When SrLa3SbSe4 (Cm) is calculated with r2SCAN, the magnetization M is 0.00 μB/atom.
When Mg9Sb4As2 (C2/m) is calculated with HSE06+D3, the magnetization M is 0.00 μB/atom.
When LiMgSc5V2N8 (R3m) is calculated with r2SCAN, the magnetization M is 0.09 μB/atom.
When Cr2SnO5 (C2/c) is calculated with r2SCAN+U+rVV10, the magnetization M is 0.00 μB/atom.
When In2MoO6 (Pbcn) is calculated with r2SCAN+rVV10, the magnetization M is 0.00 μB/atom.
When V2OI2 (I4/mmm) is calculated with r2SCAN+rVV10, the magnetization M is 0.00 μB/atom.
We ran r2SCAN+rVV10 on BeGa2Te2 (Cm) and found that its magnetization M is 0.00 μB/atom.
When YbMg11Ni4O16 (I4/mmm) is calculated with r2SCAN, the magnetization M is 0.00 μB/atom.
When Ti2Mn3CoGa2 (Pn-3m) is calculated with r2SCAN, the magnetization M is 0.83 μB/atom.
When BiRuO5 (P-1) is calculated with r2SCAN+rVV10, the magnetization M is 0.07 μB/atom.
When Sc3TiMnP5 (R3m) is calculated with r2SCAN+rVV10, the magnetization M is 0.00 μB/atom.
When ScIrSbTe5 (P21/m) is calculated with r2SCAN+rVV10, the magnetization M is 0.00 μB/atom.